DFT results

Compound  Symmetry  Theory  Result
monoclinic Mn3Co3B2  P21, No. 4  DFT (r2SCAN)  largest atomic moment 3.17 μB; magnetisation 1.95 T; size of the spin polarisation at Fermi level 46 %; lead of parallel spins over the best other order 37 meV per magnetic atom
MgSiO2(OH)2  Pm  hybrid DFT (HSE06)  calculated band gap 7.02 eV
monoclinic CsAg2ICl2  P21/m, No. 11  DD-r2SCANH with spin-orbit coupling  calculated band gap 4.45 eV
rhombohedral YbHfO3  R3c, No. 161  hybrid DFT (HSE06)  calculated band gap 2.14 eV
trigonal SbI3  -  r2SCAN+D4  magnetic moment 0.00 μB/atom
Fe3Cr5S12  P-1  DFT (r2SCAN)  density 3.71 g/cm³; energy above competing phases 37 meV/atom; cohesive energy 4.17 eV/atom; states at Fermi level 0.02 per eV per atom
trigonal Eu4O3Cl2  P-3m1, No. 164  DFT (PBE)  formation energy -2.67 eV/atom
rhombohedral Fe2CrVO6  R-3, No. 148  DFT (r2SCAN)  magnetic moment 0.50 μB/atom
monoclinic As2Se2S  Cm, No. 8  vdW-DF-cx  magnetic moment 0.00 μB/atom
tetragonal Mg2PCl  I-42d, No. 122  r2SCAN+rVV10  density 1.94 g/cm³; energy above competing phases 205 meV/atom; cohesive energy 3.26 eV/atom
LuVO3 perovskite  -  DFT (PBE)  formation energy -2.87 eV/atom
hexagonal HoB2  P6/mmm, No. 191  DFT (PBE)  formation energy -0.60 eV/atom